According to PET-OMat-S (machine-learned potential), Fe3InSnPb (space group Amm2, no. 38) has a polycrystalline shear modulus in the Voigt-Reuss-Hill approximation of 45.75 GPa, an aggregate Young's modulus Y (VRH) of 114.0 GPa, a Fe3InSn2–Fe3InPb2 mixing energy (P6/mmm endmembers as reference) of 4.628 meV/atom, a ν (Hill average) of 0.245, a speed of sound (longitudinal, polycrystalline) of 3.897 km/s and a polycrystalline transverse sound velocity of 2.264 km/s. According to DFT-r2SCAN, IrZnIn2 (space group P63/mmc) has an a-axis lattice constant of 4.442 angstrom and a c of 8.609 angstrom. At the r²SCAN-L level, AlTe (space group Fm-3m, no. 225) shows a cell volume per atom of 25 A^3/atom. According to DFT (LDA), the (11-20) surface of YSc2S3 (space group P-3m1, no. 164) (3.7 Å film) has an electronic density of states near the Fermi level (within about 0.2 eV) of 1.124 states/eV per atom. According to DFT-r2SCAN, Zr3Ti2Al3 (space group C2, no. 5) has a Ti–neighbour distance averaged over the 12 closest atoms of 2.967 angstrom and a Zr–neighbour distance averaged over the 12 closest atoms of 2.995 angstrom. At the DFT-HSE06 level, a Ga-for-Al substitution (site 2 of 3) in InAl3N2P2 (space group P3m1, no. 156) (1 in 12) (remark: doubtful: it includes the strain energy of another functional's geometry) shows a substitution energy E_sub of 1.1 eV. According to DFT-r2SCAN, a neutral Ta antisite on the Sc site in ScTaFe4 (space group F-43m, no. 216) (24-atom cell, from the pure elements) has a ΔE_f of 0.3 eV. At the DFT (LDA) level, RuIr3 (space group R-3m, no. 166) shows an electronic density of states near the Fermi level (within about 0.2 eV) of 0.927 states/eV per atom and a Fermi velocity averaged over the Fermi surface of 6.448 10⁵ m/s.